wurtzite GaN in P63mc, Be on Ga's site next to P on N's site, charge 0, spin 1/2, about Cs symmetry, nucleus: Ga with 4 N at 1.94 to 1.95 Å, 4.77 Å from the atom with the most spin, mean of 2 alike by hybrid DFT (HSE06) (remark: the isotropic part lacks core polarization) -> Fermi contact term for ⁶⁹Ga 15.1 MHz, dipolar hyperfine coupling T(⁶⁹Ga) (A∥ = A$_{iso}$ + 2T) 5.11 MHz